Calculated properties

r2SCAN+rVV10 gives the reaction Hf(NEtMe)4 → C12H31HfN4* + H* (by C-H scission, on the surface's metal atoms; Hf(NEtMe)4 = tetrakis(ethylmethylamido)hafnium) on clean TiN(100) surface (1.16 nm² cell) (remark: crowded by its periodic images) a Bader charge of the reacting C atom at the transition state of 0.15 e and a Bader charge of the reacting H atom at the transition state of -0.32 e.

PBE0-D3(BJ)/SMD//B3LYP-D4 predicts that F⁻-induced Si–Si bond scission in the silicon model cluster SiH2(OH)–Si(SiH3)3 in water (3 further explicit waters, etchant at 1 mol/L, associative path) (remark: this method missed its lab check) has a Gibbs free energy change from the separated reactants to the product complex at 25 °C of -33.6 kJ mol⁻¹.

r2SCAN+rVV10 + harmonic transition-state theory on rescaled r2SCAN geometries and vibrations gives migration of the H interstitial in Nb2N (P-31m) (no tunneling, in the fastest direction, within the (001) plane) (remark: not checked against measurements; reaching this path from the most stable site may cost more) a log10 of the diffusion coefficient in m²/s at 100 °C of -14.5, a log10 of the diffusion coefficient in m²/s at 400 °C of -10.8, a log10 of the diffusion coefficient in m²/s at 800 °C of -9.2, an effective activation energy of diffusivity, −k_B d(ln D)/d(1/T), at 400 °C of 0.60 eV and a log₁₀ of the diffusivity prefactor in m²/s at 400 °C of -6.4.

HSE06 on r2SCAN geometries predicts that a Ga atom (bonded to 4 O; 2.50 Å from the defect) at interstitial H (charge -1; as a hydroxyl; nearest metals Ga at 2.5 Å, In at 2.8 Å, Zn at 2.8 Å, Zn at 3.2 Å and Ga at 3.3 Å) in amorphous indium gallium zinc oxide with an atomic ratio of In:Ga:Zn = 3:1:2 (remark: such values missed their lab check; a learned potential made the glass; it may ionize in a larger cell; metals trap two of the electrons, and in HSE06 such forms are almost never as stable as charge +1) has a ⁷¹Ga NMR quadrupolar coupling parameter C_Q of 26.2 MHz.

r2SCAN+rVV10 predicts that the reaction O-H* + O-SiH2(NEt2)* → (O)2SiH2* + HNEt2 (later ligand exchange; following O-H* + SiH2(NEt2)2 → O-SiH2(NEt2)* + HNEt2; the grafted Si is bonded to one O of the surface) on hydroxyl-terminated α-Al2O3(0001), 15.3 bridging OH per nm² (1.37 nm² cell) has a ZPE correction to the barrier of -0.09 eV.

DFT-r2SCAN gives a Zn atom (bonded to 5 O; 3.78 Å from the defect) at an O vacancy holding two H (charge 0; as two H on metals; the missing O was bonded to 4 In; nearest metals In at 2.1 Å, In at 2.3 Å, In at 2.3 Å, In at 2.5 Å and Zn at 3.5 Å) in a-InGaZnO4 at a low density of 5.53 g/cm³ (remark: not checked against measurements; a learned potential made the glass; the structure isn't a minimum in HSE06; with the core hole its sign may differ) a Zn 1s binding energy shift in the initial-state approximation, relative to the Zn mean in the pristine film of -0.02 eV and a Zn 1s binding energy shift in the initial-state approximation, relative to the same atom without the defect of -0.05 eV.

DFT-HSE06 predicts that B incorporated on the Si sublattice (BSi) in low quartz (SiO2) (net spin 1 μB at charge 0 and 0 μB at charge -1) (remark: such values missed their lab check) has a Franck–Condon relaxation energy in charge state 0 after a vertical transition from charge state -1 of 1.05 eV and a Franck–Condon relaxation energy in charge state -1 after a vertical transition from charge state 0 of 2.60 eV.

DFT-r2SCAN gives Pca2₁ Hf0.5Zr0.5O2 with 3.12% Zn on cation sites, compensated by vacancies on 1.56% of O sites ((111) film at -2% biaxial strain, one quasi-random Zr16Hf15ZnO63 cell) (remark: not checked against measurements) a unit-cell parameter a of 5.217 Å, a cell parameter b of 5.021 Å and a lattice parameter c of 5.058 Å.

DFT-r2SCAN gives an O atom (neighbours In at 2.09 Å (which has 4 O), In at 2.31 Å (4 O), In at 2.31 Å (6 O), In at 2.43 Å (6 O); 2.53 Å from the defect) at an O vacancy holding one H (charge +1; as H on metal; the missing O was bonded to 2 In and 2 Zn; nearest metals Zn at 1.9 Å, In at 2.0 Å, In at 2.2 Å, Zn at 2.4 Å and Zn at 3.0 Å) in amorphous indium gallium zinc oxide with an atomic ratio of In:Ga:Zn = 5:1:6 (remark: not checked against measurements; a learned potential made the glass; without the cell's charged background, about 0.2 eV higher per unit of positive charge; with the core hole its sign may differ) an O 1s binding energy shift in the initial-state approximation, relative to the O mean in the pristine film of 0.43 eV and an O 1s binding energy shift in the initial-state approximation, relative to the same atom without the defect of 0.66 eV.

scalar-relativistic Hartree-Fock gives a pair of neutral Se and Pb atoms in vacuum (lowest electronic state found, head-on collision, by centre-of-mass energy) (remark: not checked against measurements) a r_min at 300 eV of 0.956 Å, a r_min at 1000 eV of 0.708 Å and a r_min at 3000 eV of 0.516 Å.

HSE06 on r2SCAN geometries predicts that an In atom (bonded to 6 O; to 5 O without the defect; 3.31 Å from the defect) at interstitial H (charge -1; as H on metal; nearest metals In at 1.8 Å, In at 2.0 Å, Ga at 2.8 Å, In at 3.1 Å and Zn at 3.2 Å) in amorphous indium gallium zinc oxide with an atomic ratio of In:Ga:Zn = 2:2:1 (remark: such values missed their lab check, which had only other elements; a learned potential made the glass; usually not the lowest form at this charge) has a ¹¹⁵In NQCC (C_Q) of -276 MHz.

r2SCAN ΔSCF on r2SCAN+rVV10 geometries predicts that a C atom (in C2H4; bonded to 2 H and C, and to Si of the surface; one of 2 alike) of reacted C2H4 (inserted into a surface Si-Si bond) on silicon (100) surface (2×1) whose dimers each carry one hydrogen atom and one OH group, with all the groups on the same side of the row (coverage 0.85 per nm²) (remark: not checked against measurements; other products may be lower) has a ΔBE(C 1s) vs. C bonded to 2 H and C in C2H4(g) of -2.26 eV, an initial-state C 1s binding energy shift with respect to C bound to 2 H and another C in gaseous C2H4 of 0.14 eV and a final-state contribution to the C 1s core-level shift relative to C bonded to 2 H and C in gas-phase C2H4 of -2.40 eV.

scalar-relativistic ωB97M-V predicts that a pair of neutral As and Cs atoms in vacuum (lowest electronic state found, spin-unrestricted) (remark: unlike r2SCAN's) has a difference between the numbers of majority- and minority-spin electrons at 0.45 Å of 2.

detailed balance with unit sticking on optB88-vdW//rev-vdW-DF2 predicts that CH3/Rh(111) (remark: the same calculation in rev-vdW-DF2 missed its lab check on binding energies) has a log10 k_des (s⁻¹) at 200 °C of -4.2, a log10 k_des (s⁻¹) at 300 °C of -0.6 and a log10 k_des (s⁻¹) at 400 °C of 1.9.

ωB97M-V/SMD//B3LYP-D4 with 12 explicit outer waters gives the aqueous [Cr(C2H3O2)(H2O)5]²⁺ ion (octahedral, quartet, ligand bound by 1 carboxyl O; ligand, in any protonation state: acetate) a Σq_IAO(outer H2O) of 0.74 e.

DFT (LDA) gives rutile TiO2 with 1 Mg for Ti and 1 O vacancy in 16 formula units (lowest arrangement found, stress-free, space group Cm, the ideal rutile cell's axes a ≤ b, single domain at 0 K and fixed strain) (remark: the same calculation in r2SCAN+rVV10 missed its lab check; undoped rutile TiO2 comes out much too soft) an average static permittivity ⟨ε_s⟩ of 183, a static dielectric tensor component ε_aa of 132, a static permittivity ε_b of 132 and a total (ionic + electronic) dielectric constant in the c direction of 284.

PBE0-D3(BJ)//ωB97X-D3(BJ) predicts that the gas-phase dissociative ionization e⁻ + MoCp(allyl)(CO) → MoCp(allyl) + CO⁺ + 2 e⁻ (remark: not checked against measurements; a ground state's spin is unsure) has a thermodynamic threshold (T = 0 K) of 16.02 eV.

LAK on r2SCAN geometries gives a Zn atom (neighbours O at 1.89, 1.93, 2.05 and 2.19 Å; nearest metal In at 3.12 Å; 2.07 Å from the defect) at an O vacancy (charge +2; the missing O was bonded to 2 In, 1 Ga and 1 Zn; nearest metals Zn at 2.1 Å, In at 2.4 Å, Ga at 2.5 Å, In at 2.7 Å and Zn at 3.3 Å) in amorphous indium gallium zinc oxide with an atomic ratio of In:Ga:Zn = 3:1:1 (remark: such values missed their lab check; a learned potential made the glass; includes a lasting rearrangement of the glass; the sign means little, as η is near 1) an electric quadrupole interaction constant C_Q(⁶⁷Zn) of 41.4 MHz and an EFG asymmetry parameter η of 0.84.

optB88-vdW//r2SCAN+rVV10 gives HfCl4 adsorbed on a full inhibitor layer of methanesulfonic acid (bound by MeSO3H → CH3SO3* + ½ H2; 5.7 per nm²), less one molecule per cell, on bare Ru(0001) (1.57 nm² cell) (remark: not checked against measurements; a better pose may have been missed; the inhibitors move aside, over an unknown barrier) an E_ads of the molecule (negative = bound) of -1.69 eV.

rev-vdW-DF2 with HSE06 band edges gives In incorporated on the C sublattice (InC) in 3C-SiC (F-43m) (with the pure elements as reservoirs) (remark: not converged with the cell's size; not checked against measurements) a formation energy ΔE_f with the Fermi level at the center of the bandgap of 8.94 eV and a q minimizing the formation energy E_f(q) at E_F = E_g/2 above the VBM of 2 e.

PBEsol + SOC + Boltzmann transport gives Al-terminated D022 Al3Ta(001) with a flat, clean surface (primitive surface cell) (remark: the same calculation in r2SCAN missed its lab check on pure metals) a complement of the specularity parameter, 1 - p (0 for specular scattering) of 0.053, a surface-scattering contribution to the resistivity–thickness product per surface, thick-film limit of 5.23 μΩ cm nm, a 1 - p, unrelaxed (0 for a specular surface) of 0.036 and an excess resistivity × film thickness per surface, thick-film limit, assuming completely diffuse surface scattering of 98.78 μΩ cm nm.

DFT-r2SCAN predicts that Ag at the Σ3 (111)[1-10] symmetric tilt grain boundary in fcc Cu (substituting for Cu on the boundary plane, one solute atom per 0.66 nm²) (remark: this method missed its lab check) has an E_seg relative to a substitutional site in bulk Cu (negative if bound) of 0.00 eV.

harmonic transition-state theory on optB88-vdW//rev-vdW-DF2 gives the elementary step H2O2* + Cl* → OOH* + HCl* on Ni(111) (remark: the same calculation in rev-vdW-DF2 missed its lab check on barriers; only an estimate, as no saddle converged; a reactant or product has no intact minimum) a 200 °C forward rate constant per site at unit coverages, log10(k/s⁻¹) of 3.4, a 300 °C forward rate constant per site at unit coverages, log10(k/s⁻¹) of 5.0 and a 400 °C forward rate constant per site at unit coverages, log10(k/s⁻¹) of 6.0.

HSE06 ΔSCF predicts that an O atom (bonded to 3 Al at 1.79 to 2.17 Å; 5.1 Å from the defect's centre; 4.7 Å into the amorphous Al2O3 from the interface at the N face (000-1) of GaN) at an O vacancy (charge 0; 4.8 Å into the amorphous Al2O3 from the interface at the Ga face (0001) of GaN) in a stack of Al2O3/GaN(0001) interface (remark: atoms' shifts narrowly missed their lab check; one small model of the interface; the glass has partly ordered) has an O 1s core-level shift (CLS) referenced to the same atom in the defect-free cell of -0.03 eV.